Calculated properties

1. loss of one Cl atom from adsorbed AlClF2 to the Al/Rh-terminated RhAl(110) surface, leaving AlF2* and Cl*: RPBE//rev-vdW-DF2 (remark: this method puts whole depositions too far uphill) ΔE of reaction with adsorbates at infinite separation -0.04 eV
2. the reaction Sc(C2H5)Br2* → ScBr2* + C2H5* on Al/Sc-terminated Al3Sc(111): optB88-vdW//rev-vdW-DF2 (remark: this method puts whole depositions too far uphill) ΔE of reaction with adsorbates at infinite separation 0.17 eV
3. reaction Ni(cyclo[CCHCHCHCH])(Cp)* → Ni(Cp)* + cyclo[CCHCHCHCH]* on Si-terminated NiSi2(111): r²SCAN+rVV10//rev-vdW-DF2 (remark: this method puts whole depositions too far uphill) ΔE of reaction with adsorbates at infinite separation -0.89 eV
4. HfAl2O5 in non-crystalline form, reaction Al-O + H2O → Al-OH + H-O of one molecule with one Al-O bond, arithmetic mean across 3 typical bonds: r²SCAN on r²SCAN+rVV10 geometries (remark: the same calculation in r2SCAN+rVV10 missed its lab check on reaction energies; a learned potential made the glass; the search is unsure in glasses with a metal; many such bonds gave no path; at some sites the attacked bond doesn't fully break; at some sites it includes a lasting rearrangement of the glass) ΔE_rxn (vs. free molecule + empty glass, negative = favourable) 0.66 eV
5. reaction AlH3Cl* + NiCl* → AlH2Cl* + NiHCl* on the Al/Ni-terminated NiAl(110) surface: RPBE//rev-vdW-DF2 (remark: this method puts whole depositions too far uphill) ΔE of reaction with adsorbates at infinite separation -0.23 eV
6. elementary step CH3CH2CHCH2* → CH3CH2CHCH* + H* on the Si-terminated (011) surface of PtSi (axes b < a < c): RPBE//rev-vdW-DF2 (remark: not checked against measurements) ΔE of reaction with adsorbates at infinite separation 0.03 eV
7. the reaction CHCOH* → CHCO* + H* on Cu(111): rev-vdW-DF2 (remark: not checked against measurements) ΔE of reaction with adsorbates at infinite separation -0.16 eV
8. *RhF6 → *RhF5 + *F over Rh(111): optB88-vdW//rev-vdW-DF2 (remark: this method puts whole depositions too far uphill) ΔE of reaction with adsorbates at infinite separation -1.16 eV